At the optB88-vdW level, a neutral selenium vacancy (V_{Se}) (site 2 of 5) in TiPt2SSe5 in P3m1 (simulation box of 36 atoms) shows an average DOS within approximately ±0.4 eV of the Fermi level of 0.301 states/eV per atom. At the vdW-DF level, a neutral tin vacancy (V_{Sn}) (site 1 of 2) in Ag12InSn3 in P4/mmm (simulation box of 32 atoms) (remark: doubtful) shows an average DOS within approximately ±0.4 eV of the Fermi level of 0.325 states/eV per atom.